DFT results

BaAg2F6 (C2/c, monoclinic) by r²SCAN -> largest sphere-integrated spin magnetic moment 0.53 μB, relative energy of the lowest-lying non-altermagnetic spin structure (lowest altermagnet taken as zero) -11 meV per magnetic atom
MgFeGe2O6 (C2/c, monoclinic) by r2SCAN+U -> largest sphere-integrated spin magnetic moment 3.46 μB
La3Co2Zn3 (Cmcm, orthorhombic) by r²SCAN -> largest sphere-integrated spin magnetic moment 1.42 μB, relative energy of the lowest-lying non-altermagnetic spin structure (lowest altermagnet taken as zero) -28 meV per magnetic atom
Sc3Co2 (P-3m1, trigonal) by r²SCAN -> largest sphere-integrated spin magnetic moment 0.80 μB